beta-ZrSi (space group Cmcm, orthorhombic), Ag at infinite dilution
functional: DFT-r2SCAN
E_sol(Ag_Zr): 1.69 eV
heat of solution of silver on the zirconium sublattice at the solubility limit: 1.69 eV
volume change per Ag atom substituting for Zr: 0.6 Å^3
Ag–vacancy binding energy for Ag on the Zr site: 0.35 eV